Computed values

r2SCAN predicts that Ca2(AsO4)Cl (Pbcm) has a distance to the next valence band of 0.00 eV. r2SCAN+rVV10 predicts that P-WCu2S4 has an electron density of states mass of 1.7 m_e, an effective density of conduction states at 300 K of 5.7e+19 per cm³, a distance to the next conduction band of 0.51 eV, a hole mass of 1.2 m_e, a hole density of states mass of 2.2 m_e and an effective density of valence states at 300 K of 8e+19 per cm³. r2SCAN predicts that Ir4Ti4Zr5 (I4/m, #87) has a plasma frequency of 2.29 eV, a rms Fermi velocity of 2.35 ×10⁵ m/s, a resistivity times mean free path of 24.7 ×10⁻¹⁶ Ω m², a lowest plasma frequency of 2.17 eV, a highest plasma frequency of 2.50 eV and a resistivity times mean free path along best axis of 21.0 ×10⁻¹⁶ Ω m². r2SCAN predicts that TaRu5Si4 (P4/mmm) has an elastic constant (C11) of 505 GPa, an elastic constant (C12) of 150 GPa, an elastic constant (C13) of 180 GPa, an elastic constant (C33) of 456 GPa, an elastic constant (C44) of 70.6 GPa and an elastic constant (C66) of 74.8 GPa.